Within transition-state theory on optB88-vdW//r2SCAN+rVV10, the reaction [C5H7O2]* + Ru(dmpd)2 → dmpd* + [C5H7O2]Ru(dmpd) (Ru(dmpd)2 = bis(2,4-dimethylpentadienyl)ruthenium) at a full inhibitor layer of acetylacetone (enol) (bound by Hacac + NH2* → C5H7O2* + NH3; 3.4 per nm²), less one molecule per cell, on amorphous Si3N4 with surface densities of 4.3 NH2 and 4.3 NH per nm² (at a gas pressure of 10 Pa, in a 1.16 nm² simulation cell) (remark: not checked against measurements; from a constrained structure, not a true saddle; its edge-sharing tetrahedra may be unusually reactive; one patch of a glass that a learned potential made; the slab has a lower form; with estimated vibrations) is found to have a log10 of the rate constant from the adsorbed state in s⁻¹ at 250 °C of -55.9.
The reaction InMe3 → InC2H6* + CH3* (InMe3 = trimethylindium) on amorphous Al2O3 with 7.2×10¹⁴ OH/cm² (at a gas pressure of 10 Pa, in a 1.11 nm² simulation cell) was studied in transition-state theory on optB88-vdW//r2SCAN+rVV10 (remark: r2SCAN+rVV10 missed its lab check on sticking probabilities; includes a surface proton's move; one patch of a glass that a learned potential made; the slab has a lower form), where its log10 of the rate constant from the adsorbed state in s⁻¹ at 250 °C equals 8.8.
Within transition-state theory on HSE06-D3(BJ)//r2SCAN+rVV10, the reaction O-[C3H9Si]* + SiH2(NEt2)2 → O-SiH2(NEt2)* + [C3H9Si]NEt2 (SiH2(NEt2)2 = bis(diethylamino)silane) at a full inhibitor layer of (dimethylamino)trimethylsilane (bound by SiMe3(NMe2) + H* → SiC3H9* + C2H7N; 0.7 per nm²) on methylated amorphous SiO2 with 2.8 Si-CH3/nm² and 1.4 OH/nm² (model of SiOCH) (at a gas pressure of 10 Pa, in a 1.45 nm² simulation cell) (remark: not checked against measurements; an unconfirmed saddle; one patch of a glass that a learned potential made; the slab may have a lower form; with estimated vibrations) is found to have a log10 of the rate constant from the adsorbed state in s⁻¹ at 250 °C of -8.0.
The reaction MoCl5 → MoCl4* + Cl* at a full inhibitor layer of butylphosphonic acid (bound by BuPO3H2 + OH* → PC4H10O3* + H2O; 3.3 per nm²) on amorphous HfO2 with 6.7×10¹⁴ OH/cm² (at a gas pressure of 10 Pa, in a 1.19 nm² simulation cell) was studied in transition-state theory on HSE06-D3(BJ)//r2SCAN+rVV10 (remark: not checked against measurements; an unconfirmed saddle; one patch of a glass that a learned potential made; with estimated vibrations), where its log10 of the rate constant from the adsorbed state in s⁻¹ at 400 °C equals 3.4.
The reaction [C4H7O2]* + Ru(EtCp)2 → EtCp* + [C4H7O2]Ru(EtCp)* (Ru(EtCp)2 = bis(ethylcyclopentadienyl)ruthenium) at a full inhibitor layer of butanoic acid (bound by nPrCOOH → C4H7O2* + ½ H2; 6.3 per nm²), less one molecule per cell, on clean Ru(0001) surface (at a gas pressure of 10 Pa, in a 1.57 nm² simulation cell) was studied in transition-state theory on rev-vdW-DF2//r2SCAN+rVV10 (remark: not checked against measurements; from a constrained structure, not a true saddle; with estimated vibrations), where its log10 of the rate constant from the adsorbed state in s⁻¹ at 250 °C equals -59.8.